Computed values

compound & space group & system & functional & work function [eV] \\
\hline
AgPdMgSr (11$\bar{2}$0) & R3m & 11.5-Å-thick slab & GGA-PBEsol & 3.4 \\
Mg2Rh & Cmcm & (110) surface, 12.4 Å film & HISS & 3.2 \\
Y$_{3}$CBi (100) & P4/mbm & 6.9-Å-thick slab & r²SCAN & 2.9 \\
RhTaP (001) & Pnma & 7.1-Å-thick slab & HISS & 4.2 \\
WUC$_{2}$ (001) & Pnma & 16.5-Å-thick slab & r²SCAN & 4.9 \\
GaCaBa (101) & P4/nmm & 12.9-Å-thick slab & GGA-PBEsol & 2.4 \\